TiCuAl2(100) (Imm2) (4.1 Å film) was studied in DFT (PBE), where its surface energy per unit area equals 1.52 J/m2. Within DFT (PBEsol), Fe2As(001) (P4/nmm) (11.6 Å film) is found to have a surface energy per unit area of 1.05 J/m2. Within MS2, Cd2HgS2Se(11-20) (P3m1) (8.6 Å film) (remark: doubtful: it includes the strain energy of another functional's geometry) is found to have a surface energy per unit area of 0.30 J/m2. ZrTiO4(100) (Pmn21) (3.9 Å film) was studied in PBE+U (remark: doubtful: it includes the strain energy of another functional's geometry), where its surface energy per unit area equals 0.48 J/m2. TiMoN(110) (I41md) (7.4 Å film) was studied in DFT (PBEsol), where its surface energy per unit area equals 2.99 J/m2. AuSbTe2(11-20) (R3m) (4.2 Å film) was studied in PET-MAD-S 1.6 (machine-learned potential), where its surface energy per unit area equals 0.33 J/m2. Within DFT-LDA, wurtzite MgO(10-10) (P63mc) (8.6 Å film) (remark: doubtful: it includes the strain energy of another functional's geometry) is found to have a surface energy per unit area of 1.54 J/m2. When MgO (Fm-3m) is measured, the mean surface energy is 1 J/m² (298 K, in vacuum or inert gas). β-MoB(001) (Cmcm) (9.2 Å film) was studied in DFT (r2SCAN), where its surface energy per unit area equals 3.58 J/m2. The (100) surface of gamma-TiCu (P4/nmm) (6.2 Å film) was studied in EAM (force field), where its surface energy per unit area equals 1.69 J/m2. monoclinic InGaO3(100) (C2/m) (19.1 Å film) was studied in PET-OMAD-S (machine-learned potential), where its surface energy per unit area equals 0.48 J/m2. TaNb2C3(001) (I4/mmm) (20.2 Å film) was studied in WC (remark: doubtful: it includes the strain energy of another functional's geometry), where its surface energy per unit area equals 1.72 J/m2. Cs2HfS3(010) (P21/m) (7.7 Å film) was studied in PET-MAD-S 1.6 (machine-learned potential), where its surface energy per unit area equals 0.18 J/m2. Ga3AsSb2(010) (Imm2) (19.0 Å film) was studied in DFT (r2SCAN), where its surface energy per unit area equals 0.56 J/m2. Within DFT-LDA, NbC(110) (F-43m) (3.4 Å film) is found to have a surface energy per unit area of 2.54 J/m2. In the lab, NbC (Fm-3m) shows a mean surface energy of 2.35 J/m². The (10-10) facet of greenockite (CdS) (7.2 Å film) was studied in SevenNet-l3i5 (machine-learned potential), where its surface energy per unit area equals 0.30 J/m2. Pb3Se2Te(010) (P21/m) (4.4 Å film) was studied in DFT (r2SCAN) (remark: doubtful: it includes the strain energy of another functional's geometry), where its surface energy per unit area equals 0.24 J/m2.